Calculated properties

Calculations on Mg2Pt5AsP (P4mm) with PET-OMat-S (machine-learned potential) (remark: doubtful: the cell and its end members may not have kept one structure) yield an energy of mixing from Mg2Pt5P2 and Mg2Pt5As2 in the P4/mmm structure of 3.66 meV/atom.